Calculated properties

crystal; symmetry; method; remark; conduction-band effective mass [m_0]
GaIn₅P₆; P3m1, no. 156; DFT-PBEsol; -; 0.07
CoCuS₂; P2₁/m, no. 11; r²SCAN+rVV10; doubtful; 0.49
LiK₂Cs₃Sb₂; R3̄m, no. 166; DFT-r2SCAN; -; 0.21
TiHfN₂O; I4mm, no. 107; optB88-vdW+U; doubtful; 0.41
ZnPb₂MgSe₄; P4̄2m, no. 111; HSEsol; -; 0.29
BiInBa₂O₆; R3̄, no. 148; TM; -; 0.48
Mo₃TeS₂Se₃; Cm, no. 8; DFT (LDA); doubtful; 0.54
ZnScPO; R3̄m, no. 166; SCAN+rVV10; -; 1.00